We ran PBEsol on Cl substituting for Si at the Σ3 (112)[1-10] symmetric tilt grain boundary in fluorite CoSi2 (with 0.96 solute atoms per square nanometre) (remark: not checked against measurements) and found that its segregation energy relative to the equivalent site in bulk CoSi2 (negative if bound), most stable site is -1.05 eV.